diamond cubic Si [Fd-3m], interstitial Ca, charge 0, spin 1, about C3v symmetry, nucleus: Si with 4 Si at 2.34 to 2.36 Å, 4.56 Å from the atom with the most spin, mean of 6 alike
functional: DD-PBE0 on HSE06 geometries
remark: probably depends on the cell's size; rough, as it's sensitive to the k-mesh; the isotropic part lacks core polarization
²⁹Si Fermi contact term: -16.9 MHz
²⁹Si anisotropic hyperfine parameter b (with A∥ = a + 2b): 0.06 MHz

amorphous gallium zinc oxide with an atomic Ga:Zn ratio of 1:2, H atom (neighbours Ga at 1.54 Å (which has 3 O); nearest O at 2.68 and 2.73 Å; H at 2.07 Å) at an O vacancy holding two H (charge 0; as two H on metals; the missing O was bonded to 1 Ga and 3 Zn; nearest metals Zn at 2.0 Å, Ga at 2.2 Å, Zn at 2.3 Å, Zn at 2.3 Å and Ga at 3.3 Å)
functional: LAK on r²SCAN geometries
remark: such values missed their lab check, which had only other elements; a learned potential made the glass
NQCC C_Q for ²H: 0.088 MHz
EFG asymmetry parameter η: 0.04

GaP, H at an interstitial site, M_tot = 1 μ_B at q = 0, M_tot = 0 μ_B at q = -1, metastable state at q = 0
functional: HISS
remark: one charge is never the lowest (negative U); other motions may carry the capture; such barriers missed their lab check, and real ones can be far lower
Marcus barrier height for electron trapping at the defect with charge 0: 0.44 eV

elementary step HCHO* → HCO* + H* on the Ir(111) surface precovered by 2.5 Me-amd nm⁻², 1.61 nm² cell, Me-amd: N,N'-dimethylacetamidinate
functional: harmonic transition-state theory on rev-vdW-DF2
remark: this method missed its lab check on clean surfaces' barriers
log10(k_f/s⁻¹) at 200 °C: 11.8
log10(k_f/s⁻¹) at 300 °C: 11.9
log10(k_f/s⁻¹) at 400 °C: 12.0
log₁₀(k_−1/s⁻¹), reverse step, per site with θ = 1 for each reacting adsorbate, T = 300 °C: 6.1

As on Ga's site with added H near the interface of Al2O3 on As-terminated In0.5Ga0.5As(001), d = 5.5 Å into In0.5Ga0.5As, interface 1: upper As-term. In0.5Ga0.5As(001)/Al2O3
functional: DFT-HSE06
remark: one site in one model; the passivant doesn't stay bonded at the defect
total spin magnetisation in charge state +1: 0.00 Bohr magnetons

perovskite BaZrO3:C (1 C_Zr per 8 f.u.), SG R3m, σ_ij = 0, pseudocubic a ≤ b ≤ c
functional: PBEsol on r²SCAN+rVV10 geometries
remark: not checked against measurements; its symmetry isn't settled
⟨Z*_aa⟩ of C: 2.56 e
mean Born charge of carbon in the b direction: 2.56 e
Born effective charge along c averaged over all C ions: 2.56 e
⟨Z*_aa⟩ of O: -2.67 e
mean Born charge of oxygen in the b direction: -2.67 e
Born effective charge along c averaged over all O ions: -2.67 e

amorphous indium zinc oxide with an atomic In:Zn ratio of 1:3, O atom (bonded to 4 Zn; to 5 Zn without the defect; 2.19 Å from the defect) at an O vacancy (charge +2; the missing O was bonded to 4 Zn; nearest metals Zn at 1.9 Å, Zn at 2.1 Å, Zn at 2.4 Å, Zn at 2.9 Å and Zn at 2.9 Å)
functional: DFT-r2SCAN
remark: not checked against measurements; a learned potential made the glass; without the cell's charged background, about 0.2 eV higher per unit of positive charge; with the core hole its sign may differ
initial-state contribution to the O 1s binding energy shift from the average over O atoms in the defect-free film: -0.01 eV
initial-state ΔBE(O 1s) vs. the same atom without the defect: 0.25 eV

amorphous gallium zinc oxide with an atomic Ga:Zn ratio of 5:1, O atom (bonded to 3 Ga; 3.48 Å from the defect) at an O vacancy holding one H (charge +1; as H on metal; the missing O was bonded to 3 Ga; nearest metals Ga at 1.8 Å, Ga at 2.1 Å, Ga at 2.9 Å, Ga at 3.1 Å and Ga at 3.7 Å)
functional: DFT-r2SCAN
remark: not checked against measurements; a learned potential made the glass; includes a lasting rearrangement of the glass; without the cell's charged background, about 0.2 eV higher per unit of positive charge; with the core hole its sign may differ
initial-state contribution to the O 1s binding energy shift from the average over O atoms in the defect-free film: -0.47 eV
initial-state ΔBE(O 1s) vs. the same atom without the defect: -0.39 eV

WN [Pm-3m, no. 221], Fe at the N position
functional: PBEsol on r²SCAN geometries
remark: not checked against measurements
Fe impurity formation energy, referenced to bulk Fe and N2: 2.66 eV

single H atom inserted into amorphous TaC, single periodic cell, highest barrier point of the easiest cell-spanning diffusion path, surrounded by C at 1.44 Å, Ta at 1.86 Å, Ta at 1.88 Å, static energies without ZPE
functional: DFT-r2SCAN
remark: not checked against measurements; for H in metallic glasses such barriers are mostly above the measured ones; a learned potential made the glass
permeability activation energy E_Φ per atom referenced to H2(g): 1.31 eV

HfZrO4 [Pc, no. 7], complex formed by N at the O position and Si at the Hf position, polar orthorhombic phase, Hf and Zr in alternate (001) planes, charge +2, at a 4-fold site of O, C1 symmetry, local vibrational mode: the 2nd highest of 4
functional: RPBE at r²SCAN's lattice
remark: its lab check passed, but had no case like this
harmonic wavenumber: 894 cm-1

reactant complex of the gas-phase oxidative addition CuCp + H2O → CuHCp(OH), singlet spin state
functional: ωB97M-V//ωB97X-D3(BJ)
remark: not checked against measurements
H(298 K) − ΣH(free reactants, 298 K): -77.2 kJ mol⁻¹

InGaAs2, Ga recoil, CuAu-type ordered zincblende, As_4 first-neighbour shell, 144 atoms, T = 0 K, direction about 3° from [100] and 51° to the closest bond, passing 1.9 Å from the As atom 4.5 Å ahead, one MD run with a 17.2 eV recoil
functional: PBEsol on r²SCAN geometries
remark: not checked against measurements
stored energy E_stored of the displacement damage after structural relaxation: 4.07 eV

[Zr(C4H5NO4)(OH)2(H2O)2](aq), distorted pentagonal bipyramidal, singlet, ligand bound by 1 amine N and 2 carboxyl O; ligand, in any protonation state: L-aspartate
functional: ωB97M-V/SMD//B3LYP-D4 with no outer waters
highest occupied orbital eigenvalue ε_H: -10.162 eV
lowest virtual orbital energy ε_L (possibly a diffuse state): 0.605 eV
ΔE_solv (continuum model): -247.8 kJ mol⁻¹
dipole moment μ: 17.86 D

single S atom inserted into amorphous Ta2N, one cell, lowest-energy site, 5 × Ta at 2.51, 2.52, 2.52, 2.56, 2.61 Å
functional: DFT-r2SCAN
remark: a most stable site has a host atom moved to another place, and a lower one may have been missed; a learned potential made the glass
ω_min of the three S vibrational modes in the frozen-host approximation: 264 cm-1
ν_2 of S (fixed host, ν_1 ≤ ν_2 ≤ ν_3): 323 cm-1
frequency of the highest of three localized S vibrations with the host held fixed: 332 cm-1

the reaction RuCp2* → Ru(Cp)* + (Cp)* on Al-terminated RuAl(100) precovered with 6.2 CH3 per nm², 1.61 nm² cell
functional: harmonic transition-state theory on rev-vdW-DF2
remark: this method missed its lab check on clean surfaces' barriers; the saddle has no imaginary mode on a rigid slab; a lower path may have been missed; DFT didn't follow the whole path; may be too fast, as any rise to the separated fragments isn't counted
log10(k_f/s⁻¹) at 200 °C: -10.8
log10(k_f/s⁻¹) at 300 °C: -6.8
log10(k_f/s⁻¹) at 400 °C: -3.9
log10 of the reactive sticking probability at 300 °C, assuming no blocking by the layer: -18.1